DFT results

According to rev-vdW-DF2//r2SCAN+rVV10, the reaction Y(MeCp)3 → C18H20Y* + H* (by C-H scission; Y(MeCp)3 = tris(methylcyclopentadienyl)yttrium) at a full inhibitor layer of aniline (bound by aniline → C6H6N* + ½ H2; 2.7 per nm²), less one molecule per cell, on clean (110) surface of tungsten (lateral cell area: 1.48 nm²) (remark: not checked against measurements; an unconfirmed saddle) has a transition-state energy relative to the separated reactants of -0.74 eV, an activation energy from the adsorbed state of 0.57 eV and an increase in TS energy caused by the inhibitor, relative to the uninhibited surface, each at its best site of 2.46 eV.